Simulation summary

Q: What does revTPSS give for a (11-20)-oriented surface of CdSnMoO6 (space group P312) (t_film = 10.7 Å)?
A: The ionization energy is 7.43 eV.

Task: estimate the HSE06@PBE result for a (100)-oriented surface of hafnium(IV) oxide (space group P4_2/nmc) (t_film = 10.8 Å).
Answer: ionization energy 6.99 eV

Q: What does RPBE give for the (001) surface of rock-salt CaSe (space group Fm-3m) (11.9 Å film)?
A: The ionization energy is 4.62 eV.

Task: estimate the HSE result for a (100)-oriented surface of InGa2Sb3 (space group Imm2) (t_film = 4.4 Å).
Answer: ionization energy 5.20 eV

Q: What does GGA-PBE give for a (010)-oriented surface of GeSiO4 (space group P2_1/c) (t_film = 4.4 Å)?
A: The ionization energy is 8.64 eV.

Q: What does r²SCAN give for a 2D form of α-platinic oxide (space group P-3m1) (thickness of 4 layers)?
A: The ionization energy is 7.24 eV.

Task: estimate the GGA-PBEsol result for a (11-20)-oriented surface of magnesium germanium nitride (space group P3m1) (t_film = 8.0 Å).
Answer: ionization energy 4.93 eV

Task: estimate the DFT-LDA result for a 2D form of α-tin(II) oxide (space group P4/nmm) (thickness of 2 layers).
Answer: ionization energy 4.83 eV
Experimentally, SnO (P4/nmm) has an ionisation energy of 4.65 eV (film, p-type, measured in air, photoelectron spectroscopy in air).